DFT results

kesterite-type Cu2ZnSnSe4, face: (0 0 1) by DFT (r2SCAN) => area fraction of {001} facets in the Wulff shape 0.0 %